Computed values

Formula	Case	Theory	Remark	Infrared intensity per cell for polarization perpendicular to the surface [km/mol]
Si(100)-(2×1), with one NH2 and one H on each dimer, and every NH2 on the same side of the row	band of the Si-H stretch of SiH bonded to three Si (2 modes per cell) at the reacting site after the step N-H* + MoO2Cl2 → N-MoO2Cl* + HCl, 1.2 nm² cell	DFT-PBEsol	not checked against measurements; the product may have lower forms	13